When Sr$_{2}$ZrO$_{3}$F$_{2}$ in P4/nmm (with the lattice vectors of Sr$_{2}$TiO$_{3}$F$_{2}$) is calculated with r2SCAN meta-GGA (remark: without LO-TO splitting), the highest zone-center phonon is 805 cm⁻¹.
When K$_{2}$CdGeSe$_{4}$ in I$\bar{4}$ is calculated with DFT (PBEsol) (remark: without LO-TO splitting), the highest zone-center phonon is 270 cm⁻¹.
When Cd$_{2}$Hg$_{3}$Te$_{5}$ in I$\bar{4}$m2 is calculated with SevenNet-l3i5 (machine-learned potential) (remark: without LO-TO splitting), the highest zone-center phonon is 136 cm⁻¹.
We ran PET-OMat-S+D3(BJ) (machine-learned potential) on SrGeN$_{2}$ in I$\bar{4}$2d (remark: without LO-TO splitting) and found that its highest zone-center phonon is 753 cm⁻¹.